Computed values

[DFT (PBE)] monoclinic Si2CGe [Pm], -1.5% biaxial strain in the (001) plane: electronic DOS in a window of about ±0.4 eV centered on the Fermi energy = 0.122 states/eV per atom, E(ε) − E(0) = 6.070 meV per atom, half-trace of the in-plane stress tensor (compression negative) = -4.195 GPa